Simulation summary

Within r2SCAN+rVV10, BaP<sub>4</sub>Te<sub>2</sub> (Pnma) is found to have an electron effective mass along [001] of 0.42 m0, an electron effective mass along b of 0.61 m0 and an electron effective mass along [100] of 0.94 m0.